Relaxed structures from a DFT study of a vacancy of Si in ZrSiO4 (I41/amd)

They can include metastable forms and reference structures, such as a clean host or a free molecule. Learned potentials proposed many of the starting structures, and made any amorphous part.

A periodic cell (O120Si29Zr30, charge -4), relaxed in HSE06:
179
Lattice="-9.9342 3.3114 -8.982 3.3114 9.9342 8.982 9.9342 -3.3114 -8.982" pbc="T T T"
O 0.009 0.411 -16.741
Si 0.01 1.64 -15.687
O -1.214 1.632 -14.611
O 1.225 1.634 -14.604
Zr -3.306 1.645 -14.217
O 3.306 -0.444 -13.799
O -0.001 3.755 -13.142
Zr 0.003 1.66 -12.719
O -4.53 1.652 -12.303
O -2.098 1.658 -12.296
O 2.08 1.657 -12.284
O 2.095 4.963 -11.655
Zr 6.644 -1.639 -11.23
Si -3.315 1.648 -11.22
Si 3.319 1.652 -11.235
Zr 0 4.967 -11.228
O 0.006 0.441 -10.811
O -6.614 2.87 -10.811
O -0.004 2.872 -10.8
O 3.315 0.437 -10.152
O -3.31 2.887 -10.172
O 3.309 2.869 -10.159
O 3.311 7.047 -10.172
Si 6.608 1.652 -9.752
Si 0.005 1.65 -9.729
Zr -3.308 4.964 -9.737
Zr 3.308 4.97 -9.737
O 5.388 -1.669 -9.295
O 7.813 -1.674 -9.303
O -5.396 4.961 -9.304
O -1.212 4.968 -9.314
O 1.212 4.966 -9.314
O 5.396 4.974 -9.304
O -1.214 1.645 -8.662
O 1.228 1.64 -8.667
O 5.386 1.651 -8.671
O 1.214 8.289 -8.662
Zr -3.308 1.629 -8.254
Zr 3.308 8.305 -8.254
Si 6.611 -1.67 -8.226
Zr 3.322 1.661 -8.238
Si -6.613 4.964 -8.229
Si 0 4.967 -8.206
O -3.333 3.742 -7.851
O 3.333 6.192 -7.851
O 3.318 -0.441 -7.811
O 3.335 3.753 -7.845
O -3.335 6.181 -7.845
O -6.626 3.744 -7.157
O 0.004 3.707 -7.207
O 6.619 3.755 -7.153
O -6.619 6.179 -7.154
O -0.004 6.227 -7.207
O 6.626 6.191 -7.157
O 6.612 -0.454 -7.148
Si -3.327 4.957 -6.769
Si 3.327 4.977 -6.769
Zr 0.001 1.697 -6.727
Zr 6.664 1.654 -6.747
Zr -0.001 8.237 -6.727
O 2.11 1.645 -6.325
O 4.539 1.648 -6.326
O -4.535 1.659 -6.317
O -2.099 1.652 -6.32
O 8.674 1.651 -6.267
O -4.539 8.286 -6.326
O -2.11 8.289 -6.325
O 2.099 8.282 -6.32
O 4.535 8.275 -6.317
O -4.556 4.958 -5.714
O -2.102 4.963 -5.748
O 2.102 4.971 -5.748
O 4.556 4.976 -5.714
O 8.709 4.988 -5.622
Si 9.934 1.656 -5.267
Si -3.314 1.646 -5.245
Si 3.326 1.643 -5.248
Zr -6.596 4.971 -5.22
Zr 6.596 4.963 -5.22
Si -3.326 8.291 -5.248
Si 3.314 8.288 -5.245
Zr 0 4.967 -4.919
O 0.005 0.419 -4.803
O 6.607 0.428 -4.807
O 0.004 2.822 -4.827
O 6.612 2.869 -4.812
O -6.612 7.065 -4.812
O -0.004 7.112 -4.827
O 6.628 7.067 -4.817
O -0.005 9.516 -4.803
O 3.325 0.421 -4.178
O -3.324 2.848 -4.167
O 3.33 2.846 -4.171
O 9.935 2.868 -4.16
O -3.33 7.088 -4.171
O 3.324 7.086 -4.167
O -3.325 9.513 -4.178
O 3.318 9.505 -4.169
Zr -3.18 4.966 -3.786
Zr 3.18 4.968 -3.786
Si 0.003 1.641 -3.722
Si 6.617 1.651 -3.744
Zr 9.932 4.963 -3.737
Si -6.617 8.283 -3.744
Si -0.003 8.293 -3.722
Si 6.623 8.278 -3.738
O -1.323 4.968 -3.431
O 1.323 4.966 -3.431
O -5.428 4.96 -3.34
O 5.428 4.974 -3.34
O 7.854 4.966 -3.302
O -1.231 1.623 -2.677
O 1.238 1.624 -2.678
O 5.408 1.65 -2.663
O 7.839 1.659 -2.673
O -5.408 8.284 -2.663
O -1.238 8.31 -2.678
O 1.231 8.311 -2.677
O 5.408 8.288 -2.663
O 7.837 8.269 -2.663
Si 6.615 4.971 -2.253
Zr 3.295 1.677 -2.244
Zr -3.295 8.257 -2.244
Zr 3.29 8.262 -2.248
O -3.343 3.729 -1.813
O 3.344 3.736 -1.815
O 9.938 3.75 -1.818
O -3.344 6.198 -1.815
O 3.343 6.205 -1.813
O 9.929 6.182 -1.829
O -3.32 10.375 -1.829
O 6.625 3.754 -1.177
O 6.619 6.185 -1.17
O -0.007 10.395 -1.151
O -0.001 3.644 -1.06
O 0.001 6.29 -1.06
Si 3.326 4.97 -0.77
Zr 6.623 8.278 -0.752
Si -3.311 11.59 -0.754
Zr 0.001 1.787 -0.705
Si 9.93 4.973 -0.747
Zr -0.001 8.147 -0.705
O 2.119 1.643 -0.324
O -2.119 8.291 -0.324
O 2.121 8.297 -0.321
O 4.546 8.292 -0.313
O -2.145 4.963 0.336
O 2.145 4.971 0.336
O 4.549 4.972 0.311
O 8.706 4.983 0.315
O -4.523 11.584 0.325
O -2.1 11.595 0.325
Zr 0 4.967 0.428
Zr 6.612 4.962 0.744
Si -3.321 8.281 0.753
Si 3.324 8.293 0.756
O 6.616 7.064 1.171
O -0.009 9.523 1.223
O 0.004 2.865 1.257
O -0.004 7.069 1.257
O 3.322 7.077 1.834
O 9.927 7.051 1.834
O 3.319 9.506 1.834
Zr 3.27 4.969 2.235
Si 6.623 8.278 2.245
Zr -3.311 11.59 2.245
Si -0.01 8.294 2.277
O 1.26 4.971 2.715
O 5.408 8.285 3.32
O 7.838 8.272 3.32
O 1.214 8.302 3.353
Zr 3.306 8.289 3.747
O 3.327 6.195 4.175
O -0.007 10.363 4.813
Zr 6.623 8.278 5.242
O 2.098 8.276 5.668
O 4.53 8.282 5.661
Si 3.315 8.286 6.744
O 3.319 9.473 7.831

A periodic cell (O120Si29Zr30, charge -2), relaxed in HSE06:
179
Lattice="-9.9342 3.3114 -8.982 3.3114 9.9342 8.982 9.9342 -3.3114 -8.982" pbc="T T T"
O -0.019 0.443 -16.802
Si -0.003 1.668 -15.731
O -1.215 1.667 -14.661
O 1.217 1.667 -14.657
Zr -3.315 1.516 -14.239
O 3.286 -0.442 -13.812
O 0.001 3.751 -13.123
Zr -0.021 1.646 -12.731
O -4.532 1.674 -12.289
O -2.091 1.66 -12.319
O 2.08 1.668 -12.307
O 2.091 4.963 -11.628
Zr 6.608 -1.64 -11.261
Si -3.296 1.68 -11.233
Si 3.292 1.658 -11.229
Zr 0.006 4.99 -11.196
O 0 0.476 -10.809
O -6.625 2.895 -10.798
O -0.003 2.913 -10.77
O 3.298 0.446 -10.152
O -3.301 2.919 -10.173
O 3.296 2.871 -10.148
O 3.314 7.069 -10.143
Si 0.004 1.676 -9.726
Si 6.615 1.654 -9.731
Zr -3.301 4.969 -9.714
Zr 3.338 4.971 -9.724
O 5.389 -1.574 -9.372
O 7.836 -1.581 -9.366
O -5.402 4.976 -9.307
O 5.399 4.961 -9.286
O -1.203 5.056 -9.239
O 1.22 5.053 -9.243
O 5.401 1.649 -8.653
O 1.222 8.306 -8.681
O -1.191 1.679 -8.625
O 1.222 1.652 -8.647
Si 6.609 -1.546 -8.309
Zr -3.31 1.619 -8.24
Zr 3.322 1.65 -8.232
Si -6.62 4.967 -8.235
Si 0.011 5.056 -8.151
Zr 3.301 8.274 -8.225
O 3.308 -0.437 -7.813
O 3.308 3.746 -7.809
O -3.301 3.75 -7.813
O -3.328 6.181 -7.799
O 3.331 6.18 -7.803
O 6.614 -0.39 -7.188
O -6.626 3.75 -7.161
O 6.628 6.179 -7.158
O 6.624 3.75 -7.142
O 0.01 3.764 -7.143
O -6.612 6.175 -7.15
O 0.002 6.206 -6.96
Zr 0 1.611 -6.763
Zr 6.635 1.647 -6.708
Si -3.312 4.957 -6.731
Si 3.316 4.961 -6.733
Zr -0.007 8.479 -6.741
O 8.723 1.643 -6.301
O -4.54 1.684 -6.311
O -2.083 1.677 -6.305
O 2.091 1.652 -6.312
O 4.523 1.666 -6.314
O -2.098 8.224 -6.315
O 2.081 8.224 -6.323
O -4.531 8.29 -6.34
O 4.508 8.289 -6.318
O -4.531 4.944 -5.659
O -2.092 4.958 -5.651
O 2.093 4.95 -5.66
O 4.529 4.956 -5.655
O 8.726 4.964 -5.656
Si -3.316 1.666 -5.252
Si 9.938 1.647 -5.226
Si 3.311 1.653 -5.237
Zr -0.001 4.796 -5.228
Zr -6.634 4.96 -5.241
Zr 6.64 4.963 -5.249
Si -3.324 8.272 -5.247
Si 3.286 8.277 -5.233
O 0.007 9.496 -5.077
O 0.003 0.406 -4.831
O 6.629 0.452 -4.819
O 0.014 2.813 -4.83
O 6.639 2.883 -4.799
O -6.616 7.054 -4.805
O 6.606 7.062 -4.83
O 3.315 0.437 -4.164
O -3.306 2.879 -4.168
O 3.303 2.872 -4.164
O 9.939 2.868 -4.152
O -3.39 7.039 -4.202
O 3.32 7.042 -4.185
O -3.362 9.5 -4.196
O 3.309 9.511 -4.188
Zr 9.936 4.971 -3.766
Si 0.007 1.593 -3.739
Si 6.637 1.649 -3.737
Zr -3.337 4.988 -3.733
Zr 3.332 4.985 -3.741
Si -6.614 8.266 -3.719
Si 6.597 8.276 -3.748
O -1.195 4.965 -3.355
O 1.196 4.991 -3.384
O -5.431 4.945 -3.329
O 5.414 4.96 -3.322
O 7.844 4.975 -3.323
O -1.217 1.625 -2.692
O 1.225 1.627 -2.678
O 5.415 1.673 -2.663
O -1.276 7.593 -2.714
O 5.407 8.278 -2.66
O 7.837 8.28 -2.701
O 7.85 1.669 -2.643
O 1.303 8.244 -2.608
O -5.413 8.276 -2.639
O -1.285 9.012 -2.624
Zr 3.327 1.652 -2.251
Si 0.016 4.957 -2.256
Si 6.629 4.968 -2.246
Zr -3.225 8.282 -2.235
Zr 3.181 8.283 -2.222
O 3.296 3.741 -1.829
O -3.303 3.756 -1.84
O 9.934 3.774 -1.833
O -3.38 6.154 -1.839
O 3.308 6.156 -1.828
O 9.93 6.207 -1.84
O -3.399 10.412 -1.83
O 0.015 3.704 -1.229
O 6.626 3.755 -1.166
O 6.625 6.185 -1.176
O 0.086 6.101 -1.126
Zr 0.019 8.28 -1.107
O 0.1 10.463 -1.117
Zr 0 1.66 -0.754
Si 9.932 4.994 -0.761
Zr 6.585 8.281 -0.777
Si 3.31 4.954 -0.746
Si -3.331 11.606 -0.748
O 2.099 1.658 -0.328
O -2.098 8.251 -0.328
O 2.08 8.28 -0.271
O 4.535 8.268 -0.293
O -2.094 4.972 0.315
O 4.535 4.956 0.319
O 8.707 4.989 0.302
O -4.538 11.614 0.342
O -2.108 11.593 0.32
O 2.114 4.934 0.352
Zr 6.625 4.964 0.748
Si -3.295 8.267 0.744
Zr 0.006 5.008 0.753
Si 3.305 8.261 0.758
O 0.004 2.875 1.149
O -0.001 7.016 1.221
O 6.64 7.059 1.163
O -0.01 9.545 1.226
O 9.922 7.13 1.664
O 3.318 7.047 1.844
O 3.321 9.48 1.838
Si 0.002 8.279 2.213
Si 6.62 8.276 2.24
Zr -3.323 11.585 2.243
Zr 3.311 4.957 2.253
O 1.227 4.943 2.69
O 1.215 8.274 3.323
O 5.401 8.279 3.313
O 7.831 8.273 3.315
Zr 3.307 8.249 3.744
O 3.308 6.167 4.18
O -0.004 10.38 4.799
Zr 6.631 8.258 5.24
O 4.518 8.288 5.65
O 2.092 8.271 5.665
Si 3.314 8.278 6.737
O 3.316 9.499 7.806

A periodic cell (O120Si29Zr30, net moment 2 μB), relaxed in HSE06:
179
Lattice="-9.9342 3.3114 -8.982 3.3114 9.9342 8.982 9.9342 -3.3114 -8.982" pbc="T T T"
O -0.016 0.437 -16.809
Si 0.003 1.651 -15.727
O -1.205 1.654 -14.65
O 1.216 1.635 -14.644
Zr -3.323 1.544 -14.255
O 3.323 -0.43 -13.8
O 0 3.756 -13.139
Zr -0.021 1.676 -12.737
O -4.538 1.629 -12.298
O -2.089 1.623 -12.303
O 2.086 1.65 -12.31
O 2.079 4.975 -11.651
Zr 6.65 -1.632 -11.265
Si -3.313 1.622 -11.238
Si 3.298 1.659 -11.229
Zr -0.001 4.989 -11.203
O 0.019 0.437 -10.82
O -6.624 2.872 -10.797
O -0.001 2.883 -10.804
O 3.304 0.438 -10.158
O -3.318 2.849 -10.156
O 3.284 2.869 -10.146
O 3.305 7.07 -10.146
Si 0.003 1.657 -9.745
Si 6.627 1.67 -9.726
Zr -3.306 4.954 -9.722
Zr 3.306 4.973 -9.744
O 5.421 -1.562 -9.365
O 7.861 -1.567 -9.374
O -5.403 4.963 -9.306
O -1.215 5.024 -9.262
O 1.204 5.03 -9.27
O 5.341 4.962 -9.274
O 1.213 1.641 -8.66
O -1.212 1.658 -8.669
O 5.403 1.661 -8.661
O 1.223 8.31 -8.676
Si 6.645 -1.539 -8.307
Zr -3.313 1.647 -8.246
Zr 3.321 1.662 -8.236
Si -6.62 4.968 -8.234
Si -0.002 5.037 -8.174
Si 6.497 4.966 -8.153
Zr 3.301 8.269 -8.238
O 3.303 -0.444 -7.829
O -3.311 3.745 -7.814
O 3.283 3.747 -7.796
O -3.324 6.175 -7.808
O 3.308 6.188 -7.794
O 6.635 -0.384 -7.187
O 0.001 3.746 -7.161
O -6.624 3.755 -7.155
O -6.621 6.184 -7.157
O 6.527 3.749 -7.087
O 6.524 6.191 -7.096
O -0.007 6.195 -7.01
Zr -0.003 1.601 -6.789
Zr -0.01 8.482 -6.761
Zr 6.623 1.65 -6.696
Si -3.313 4.96 -6.733
Si 3.291 4.967 -6.728
O 2.084 1.629 -6.322
O 4.515 1.647 -6.319
O -4.532 1.668 -6.317
O -2.09 1.658 -6.334
O 8.723 1.662 -6.312
O -2.086 8.231 -6.328
O 2.078 8.227 -6.306
O -4.516 8.29 -6.308
O 4.515 8.308 -6.29
O -2.089 4.949 -5.659
O -4.524 4.969 -5.652
O 2.074 4.964 -5.644
O 4.492 4.965 -5.628
O 8.692 4.964 -5.65
Si -3.306 1.663 -5.256
Si 3.303 1.631 -5.244
Si 9.936 1.66 -5.234
Zr -0.007 4.784 -5.249
Zr -6.626 4.979 -5.239
Zr 6.606 4.959 -5.206
Si -3.286 8.278 -5.232
Si 3.288 8.273 -5.234
O -0.014 9.546 -5.083
O 0.01 0.391 -4.859
O 6.629 0.447 -4.816
O 0.01 2.797 -4.849
O 6.629 2.878 -4.777
O -6.631 7.063 -4.821
O 6.629 7.068 -4.804
O 0.156 7.121 -4.451
O 3.306 0.422 -4.163
O -3.291 2.879 -4.176
O 3.306 2.851 -4.167
O 9.928 2.874 -4.153
O -3.271 7.057 -4.164
O -3.29 9.498 -4.167
O 3.31 7.067 -4.131
O 3.251 9.46 -4.116
Si 0.021 1.581 -3.76
Si 6.677 8.289 -3.754
Si 6.633 1.637 -3.729
Zr 3.321 4.93 -3.738
Zr -3.322 4.99 -3.733
Zr 9.932 4.973 -3.744
Si -6.621 8.279 -3.737
O 0.783 7.621 -3.581
O -1.191 4.969 -3.354
O 1.214 4.91 -3.338
O -5.415 4.975 -3.32
O 5.407 4.97 -3.307
O 7.839 4.976 -3.306
O -1.197 1.623 -2.702
O 1.231 1.628 -2.686
O 5.413 1.646 -2.651
O -5.42 8.282 -2.662
O 5.464 8.291 -2.657
O 7.872 8.288 -2.676
O 7.843 1.645 -2.636
O -1.246 8.302 -2.4
Zr 3.49 8.278 -2.253
Zr 3.328 1.634 -2.246
Si 0.005 4.955 -2.245
Si 6.626 4.969 -2.23
Zr -3.203 8.289 -2.214
O 3.321 3.744 -1.831
O -3.292 3.777 -1.843
O 9.932 3.776 -1.83
O -3.31 6.19 -1.821
O 3.31 6.176 -1.838
O 9.943 6.213 -1.839
O -3.335 10.38 -1.809
O -0.011 3.741 -1.178
O 6.619 3.753 -1.157
O 0.052 6.183 -1.19
O 6.616 6.197 -1.171
O 0.049 10.355 -1.161
Zr 0.015 1.648 -0.762
Si 3.313 4.959 -0.751
Si 9.935 4.999 -0.76
Zr -0.216 8.28 -0.721
Zr 6.667 8.285 -0.729
Si -3.323 11.591 -0.739
O 2.069 8.267 -0.53
O 2.102 1.658 -0.334
O 4.517 8.264 -0.343
O -2.178 8.277 -0.16
O 2.095 4.941 0.319
O -2.088 4.997 0.329
O 4.528 4.97 0.327
O 8.708 5.003 0.299
O -4.535 11.602 0.344
O -2.105 11.571 0.337
Si 3.22 8.257 0.657
Zr 0.002 4.965 0.754
Zr 6.628 4.955 0.755
O 0.014 2.868 1.163
O -0.026 7.051 1.186
O 6.647 7.065 1.154
O -0.031 9.5 1.194
O 9.944 7.133 1.654
O 3.223 9.469 1.745
O 3.227 7.052 1.754
Zr 3.313 4.962 2.239
Si 6.608 8.278 2.237
Si -0.029 8.273 2.254
Zr -3.32 11.595 2.252
O 1.216 4.963 2.667
O 1.193 8.268 3.324
O 5.371 8.262 3.283
O 7.814 8.291 3.311
Zr 3.293 8.244 3.71
O 3.301 6.174 4.143
O 0.007 10.38 4.798
Zr 6.631 8.255 5.239
O 2.096 8.271 5.648
O 4.526 8.264 5.643
Si 3.316 8.273 6.724
O 3.321 9.495 7.796

A periodic cell (O120Si29Zr30, charge -1, net moment 1 μB), relaxed in HSE06:
179
Lattice="-9.9342 3.3114 -8.982 3.3114 9.9342 8.982 9.9342 -3.3114 -8.982" pbc="T T T"
O 0.002 0.45 -16.812
Si 0.009 1.659 -15.727
O 1.223 1.646 -14.645
O -1.195 1.659 -14.647
Zr -3.322 1.54 -14.257
O 3.324 -0.428 -13.794
O 0.004 3.761 -13.141
Zr -0.021 1.675 -12.735
O -4.544 1.646 -12.29
O -2.085 1.644 -12.298
O 2.09 1.654 -12.309
O 2.078 4.982 -11.658
Zr 6.648 -1.641 -11.25
Si -3.313 1.627 -11.24
Si 3.304 1.66 -11.229
Zr -0.001 4.987 -11.209
O 0.013 0.436 -10.818
O -6.628 2.877 -10.795
O 0.004 2.879 -10.808
O 3.306 0.439 -10.157
O -3.319 2.85 -10.153
O 3.307 7.075 -10.15
O 3.289 2.871 -10.149
Si 0.003 1.657 -9.743
Si 6.625 1.663 -9.722
Zr -3.307 4.953 -9.724
Zr 3.309 4.979 -9.749
O 5.418 -1.59 -9.35
O 7.856 -1.589 -9.361
O -5.403 4.961 -9.305
O -1.216 4.995 -9.286
O 1.206 5.006 -9.292
O 5.347 4.963 -9.273
O 1.214 1.645 -8.661
O -1.214 1.665 -8.667
O 5.4 1.656 -8.658
O 1.232 8.296 -8.662
Si 6.642 -1.582 -8.286
Zr -3.31 1.643 -8.246
Zr 3.317 1.664 -8.237
Si -6.62 4.971 -8.233
Si -0.003 5.011 -8.199
Si 6.507 4.963 -8.154
Zr 3.293 8.281 -8.233
O 3.298 -0.443 -7.829
O -3.312 3.743 -7.811
O 3.294 3.747 -7.805
O -3.324 6.171 -7.81
O 3.312 6.188 -7.798
O 6.631 -0.398 -7.192
O 0.003 3.744 -7.169
O -6.622 3.758 -7.154
O -6.618 6.188 -7.157
O 6.534 3.745 -7.09
O -0.015 6.185 -7.074
O 6.533 6.19 -7.098
Zr -0.005 1.635 -6.77
Zr 6.623 1.641 -6.7
Si -3.314 4.958 -6.732
Si 3.303 4.965 -6.733
Zr 0.009 8.418 -6.628
O 2.088 1.635 -6.321
O 4.516 1.645 -6.32
O -4.533 1.665 -6.311
O -2.096 1.656 -6.329
O 8.722 1.664 -6.309
O -2.103 8.236 -6.315
O -4.526 8.291 -6.303
O 2.126 8.273 -6.323
O 4.54 8.31 -6.285
O -4.528 4.968 -5.654
O -2.098 4.953 -5.655
O 2.095 4.949 -5.65
O 4.506 4.963 -5.636
O 8.693 4.97 -5.648
Si 3.305 1.634 -5.242
Si -3.308 1.662 -5.248
Si 9.937 1.664 -5.236
Zr -0.001 4.885 -5.245
Zr -6.621 4.982 -5.236
Zr 6.606 4.961 -5.204
Si -3.3 8.278 -5.223
Si 3.309 8.279 -5.229
O -0.021 9.577 -5.023
O 0.007 0.409 -4.851
O 6.624 0.453 -4.821
O 0.002 2.824 -4.846
O 6.626 2.882 -4.778
O 0.232 7.024 -4.782
O -6.629 7.07 -4.821
O 6.632 7.069 -4.798
O 3.301 0.425 -4.162
O -3.297 2.878 -4.169
O 3.32 2.85 -4.164
O 9.928 2.879 -4.155
O -3.298 7.058 -4.155
O -3.303 9.501 -4.162
O 3.356 7.066 -4.139
O 3.28 9.469 -4.115
Si 0.017 1.616 -3.762
Si 6.628 1.64 -3.732
Zr 3.307 4.937 -3.744
Zr -3.305 4.99 -3.731
Zr 9.931 4.974 -3.731
O 0.756 7.443 -3.673
Si -6.621 8.288 -3.741
Si 6.668 8.29 -3.747
O 1.23 4.85 -3.328
O -5.41 4.975 -3.319
O -1.195 4.992 -3.337
O 5.406 4.969 -3.307
O 7.839 4.975 -3.302
O -1.2 1.635 -2.695
O 1.227 1.641 -2.682
O 5.412 1.644 -2.651
O -5.425 8.289 -2.66
O 5.454 8.293 -2.652
O 7.865 8.289 -2.667
O 7.841 1.646 -2.645
O -1.258 8.295 -2.41
Si 0.018 4.979 -2.254
Zr 3.459 8.271 -2.266
Zr 3.323 1.641 -2.246
Si 6.623 4.967 -2.228
Zr -3.2 8.286 -2.212
O 3.335 3.742 -1.825
O -3.295 3.768 -1.835
O 9.932 3.773 -1.819
O -3.314 6.185 -1.813
O 3.308 6.175 -1.838
O 9.941 6.202 -1.822
O -3.333 10.383 -1.807
O 6.618 3.749 -1.158
O -0.017 3.755 -1.177
O 0.055 6.177 -1.159
O 6.617 6.195 -1.169
O 0.048 10.358 -1.167
Zr 0.012 1.664 -0.764
Si 3.321 4.96 -0.751
Zr -0.211 8.272 -0.755
Si 9.935 4.989 -0.729
Zr 6.658 8.282 -0.728
Si -3.322 11.594 -0.738
O 2.065 8.273 -0.529
O 2.103 1.666 -0.333
O 4.508 8.269 -0.348
O -2.169 8.276 -0.161
O 2.102 4.941 0.321
O -2.094 4.992 0.336
O 4.534 4.976 0.328
O 8.701 4.987 0.316
O -4.533 11.603 0.345
O -2.102 11.575 0.337
Zr 0.002 4.973 0.746
Si 3.217 8.27 0.658
Zr 6.647 4.955 0.764
O 0.013 2.877 1.164
O -0.025 7.054 1.19
O 6.635 7.068 1.158
O -0.029 9.503 1.19
O 9.95 7.102 1.69
O 3.223 9.481 1.748
O 3.223 7.063 1.754
Zr 3.315 4.971 2.235
Si 6.602 8.28 2.239
Si -0.03 8.278 2.252
Zr -3.319 11.596 2.253
O 1.218 4.969 2.667
O 1.19 8.277 3.327
O 5.365 8.269 3.284
O 7.805 8.295 3.316
Zr 3.288 8.263 3.71
O 3.301 6.185 4.141
O 0.004 10.379 4.81
Zr 6.631 8.257 5.242
O 4.524 8.274 5.644
O 2.095 8.278 5.651
Si 3.315 8.282 6.726
O 3.32 9.504 7.797

A periodic cell (O120Si29Zr30, charge -2), relaxed in HSE06:
179
Lattice="-9.9342 3.3114 -8.982 3.3114 9.9342 8.982 9.9342 -3.3114 -8.982" pbc="T T T"
O 0.03 0.448 -16.778
Si 0.028 1.677 -15.715
O 1.257 1.707 -14.656
O -1.163 1.694 -14.608
Zr -3.227 1.55 -14.092
O 3.32 -0.442 -13.788
O 0.034 3.767 -13.145
Zr 0.04 1.683 -12.723
O -4.49 1.623 -12.286
O 2.128 1.675 -12.305
O -2.041 1.81 -12.229
O 2.094 4.983 -11.68
Zr 6.609 -1.693 -11.173
Si 3.335 1.645 -11.218
Si -3.285 1.681 -11.197
Zr 0.01 4.969 -11.242
O 0.048 0.476 -10.838
O -6.603 2.875 -10.797
O 0.055 2.887 -10.801
O 3.321 7.061 -10.163
O 3.321 0.429 -10.139
O -3.345 2.895 -10.125
O 3.33 2.857 -10.141
Zr 3.33 4.962 -9.758
Si 6.626 1.618 -9.707
Si 0.022 1.666 -9.732
Zr -3.309 4.964 -9.723
O -1.212 4.916 -9.338
O 1.233 4.919 -9.348
O 5.381 4.947 -9.272
O -5.409 4.972 -9.31
O 5.408 -1.758 -9.232
O 7.83 -1.755 -9.242
O -1.208 1.668 -8.671
O 1.244 8.255 -8.666
O 1.23 1.635 -8.648
O 5.414 1.613 -8.625
Si 0.015 4.902 -8.279
Zr -3.307 1.637 -8.215
Zr 3.318 1.643 -8.219
Si -6.622 4.971 -8.232
Zr 3.303 8.272 -8.246
Si 6.622 -1.768 -8.133
O 3.332 -0.455 -7.793
O -3.32 3.749 -7.807
O 3.32 3.729 -7.804
O -3.299 6.18 -7.805
O 3.315 6.166 -7.828
O 0.018 6.142 -7.264
O 0.011 3.706 -7.191
O -6.619 3.757 -7.152
O -6.604 6.194 -7.167
O 6.641 -0.501 -7.12
O 6.575 3.721 -7.109
O 6.579 6.169 -7.108
Zr 6.63 1.591 -6.715
Zr -0.006 1.65 -6.726
Si -3.313 4.96 -6.731
Si 3.32 4.957 -6.744
Zr 0.05 8.095 -6.519
O 2.16 8.278 -6.352
O 2.096 1.627 -6.308
O 4.527 1.631 -6.299
O 8.725 1.64 -6.308
O -4.529 1.659 -6.29
O -2.1 1.652 -6.302
O 4.566 8.247 -6.336
O -4.507 8.27 -6.314
O -2.073 8.313 -6.27
O -2.104 4.94 -5.661
O -4.53 4.962 -5.659
O 2.11 4.95 -5.67
O 4.524 4.97 -5.65
O 8.705 4.959 -5.658
Si 9.951 1.662 -5.25
Zr 0.001 5.029 -5.266
Si 3.352 8.3 -5.266
Si 3.309 1.638 -5.228
Si -3.312 1.653 -5.216
Zr 6.619 4.948 -5.216
Zr -6.602 4.973 -5.234
Si -3.297 8.269 -5.21
O 0.006 6.94 -4.962
O -0.013 0.409 -4.813
O 6.631 0.395 -4.807
O -0.011 2.831 -4.823
O 6.621 2.835 -4.808
O -6.604 7.069 -4.832
O 6.629 7.058 -4.789
O 0.632 9.461 -4.359
O 3.311 2.859 -4.157
O 9.935 2.877 -4.174
O -3.324 7.037 -4.159
O 3.296 7.094 -4.18
O 3.486 9.543 -4.235
O 3.31 0.426 -4.149
O -3.317 2.86 -4.134
O -3.337 9.492 -4.148
Zr 3.293 4.974 -3.753
Si -6.608 8.287 -3.757
Si -0.014 1.638 -3.738
Si 6.625 1.618 -3.736
Zr -3.287 4.962 -3.729
Zr 9.933 4.961 -3.737
Si 6.611 8.28 -3.72
O -5.387 4.945 -3.311
O -1.227 4.938 -3.309
O 1.227 4.932 -3.329
O 5.404 4.96 -3.317
O 7.834 4.951 -3.31
O 1.201 8.897 -3.134
O 1.207 1.642 -2.661
O 5.406 1.636 -2.662
O 7.841 1.642 -2.665
O -5.421 8.278 -2.662
O 5.382 8.287 -2.658
O -1.225 1.634 -2.642
O 7.822 8.274 -2.626
O -1.32 8.272 -2.503
Zr 3.226 8.357 -2.371
Si 0.007 4.969 -2.264
Zr 3.308 1.658 -2.243
Si 6.616 4.96 -2.235
Zr -3.23 8.259 -2.205
O 3.281 6.207 -1.863
O -3.308 3.698 -1.778
O 9.934 3.734 -1.817
O 3.328 3.764 -1.832
O -3.321 6.137 -1.801
O 9.931 6.15 -1.815
O -3.311 10.383 -1.809
O 6.615 3.742 -1.165
O -0.008 3.756 -1.172
O 0.05 6.192 -1.202
O 6.613 6.179 -1.165
O 0.007 10.423 -1.126
Zr -0.169 8.317 -0.939
Si 3.32 4.999 -0.772
Zr -0.012 1.658 -0.734
Si 9.936 4.94 -0.713
Zr 6.584 8.265 -0.723
Si -3.305 11.594 -0.737
O 2.041 8.308 -0.498
O 2.096 1.66 -0.328
O 4.494 8.3 -0.343
O -2.123 8.27 -0.204
O 8.7 4.946 0.326
O -2.089 4.954 0.347
O 2.108 4.963 0.311
O 4.536 4.997 0.312
O -4.523 11.597 0.329
O -2.099 11.584 0.354
Zr 0.015 5.001 0.734
Si 3.221 8.29 0.658
Zr 6.662 4.969 0.766
Si -3.366 8.255 0.81
O 0.003 2.881 1.161
O -0.009 7.043 1.178
O 6.606 7.056 1.182
O -0.02 9.515 1.19
O 3.233 7.075 1.757
O 3.228 9.489 1.775
O 9.962 6.988 2.009
Zr 3.332 4.978 2.219
Si -0.02 8.275 2.224
Si 6.643 8.263 2.271
Zr -3.303 11.583 2.257
O 1.231 4.968 2.655
O 1.194 8.276 3.321
O 5.399 8.28 3.313
O 7.849 8.23 3.364
Zr 3.292 8.275 3.703
O 3.326 6.187 4.131
O -0.006 10.366 4.84
Zr 6.628 8.249 5.254
O 2.097 8.268 5.652
O 4.531 8.279 5.651
Si 3.317 8.278 6.727
O 3.321 9.494 7.808
